Simulation summary

Ti3FeSr6O14 (P4mm); r2SCAN+U; states at the Fermi level per eV per atom of its element (Sr 4d): 0.002; states at the Fermi level per eV per atom of its element (Fe 3d): 0.14; states at the Fermi level per eV per atom of its element (Ti 3d): 0.002; states at the Fermi level per eV per atom of its element (O 2p): 0.035
Au2Ni7 (P-31m); r2SCAN; states at the Fermi level per eV per atom of its element (Ni 3d): 1.39; states at the Fermi level per eV per atom of its element (Au 5d): 0.21
Zn3RuNb2 (P63/mmc); r2SCAN; states at the Fermi level per eV per atom of its element (Nb 4d): 1.07; states at the Fermi level per eV per atom of its element (Ru 4d): 1.06; states at the Fermi level per eV per atom of its element (Zn 3d): 0.025
AgIrMg4 (C2/m); r2SCAN; states at the Fermi level per eV per atom of its element (Ir 5d): 0.31; states at the Fermi level per eV per atom of its element (Ag 4d): 0.027